[r2SCAN meta-GGA] RhPt5In2 in Pbam: average Rh Bader charge = -0.09 e, average Pt Bader charge = -0.42 e, average In Bader charge = 1.10 e